First-principles data

## C15H10BF2NO (P-1)
r2SCAN+rVV10 results
compression modulus: 15 GPa

## Ag2CdO4Si (I-4)
r2SCAN results
compression modulus: 102 GPa

## Mo2O3 (R-3c)
r2SCAN+U results
compression modulus: 196 GPa

## Mg2Pd9Ta (P4/mmm)
r2SCAN results
compression modulus: 160 GPa

## Ca2La2Ru (P4/mmm)
r2SCAN results
compression modulus: 36 GPa

## Mg3PdZn2 (Cmmm)
r2SCAN results
compression modulus: 71 GPa

## Bi4CaPd3Sr2 (P-4m2)
r2SCAN+rVV10 results
compression modulus: 60 GPa

## AuScSnTe3 (P21/m)
r2SCAN+rVV10 results
compression modulus: 34 GPa

## Mg3(AsO4)2 (P21/c)
r2SCAN results
compression modulus: 72 GPa

## As2HfSb2Zr3 (P3m1)
r2SCAN results
compression modulus: 115 GPa

## Co2Ni3 (I4/mmm)
r2SCAN results
compression modulus: 223 GPa

## AgPS5Ti (P-1)
r2SCAN+rVV10 results
compression modulus: 22 GPa

## BiO4Ru (Pc)
r2SCAN results
compression modulus: 139 GPa

## Sc8Cu2In (C2/m)
r2SCAN results
compression modulus: 68 GPa

## IrRuSi2Sr (I-4m2)
r2SCAN results
compression modulus: 99 GPa

## Au5Zr (P-62m)
r2SCAN results
compression modulus: 151 GPa

## Cu2InSe2S (Cc)
r2SCAN results
compression modulus: 70 GPa

## NaTaCl6 (P21/c)
r2SCAN+rVV10 results
compression modulus: 14 GPa

## BaCaGa4O8 (P-31m)
r2SCAN results
compression modulus: 110 GPa

## InNb3(PO4)6 (R3)
r2SCAN results
compression modulus: 58 GPa

## Ba3O9SnTa2 (P-3m1)
r2SCAN results
compression modulus: 114 GPa

## B3H3O6 (Pnma)
r2SCAN+rVV10 results
compression modulus: 24 GPa

## AgBaBi (P6_3/mmc)
r2SCAN+rVV10 results
compression modulus: 41 GPa

## Ni7Rh3 (C2/m)
r2SCAN results
compression modulus: 225 GPa